| Compound | Space group | System | Functional | Density of states within about 0.4 eV of the Fermi energy [states/eV per atom] |
|---|---|---|---|---|
| Mo8NbSi6V | C2, #5 | neutral antisite niobium on the molybdenum sublattice (Nb_Mo), 32-atom supercell | DFT (r2SCAN) | 0.583 |
| Au2Cu3InSn6 | R-3, #148 | neutral antisite indium on the gold sublattice (In_Au), 24-atom supercell | rev-vdW-DF2 | 0.390 |